When Hf3CoCu5 intermetallic (P-62m, #189) is calculated with r2SCAN+rVV10, the V/N is 14.7 Å³ per atom.
We ran r2SCAN meta-GGA on Ni4Cu4Al intermetallic (I4/mmm, #139) and found that its V/N is 11.1 Å³ per atom.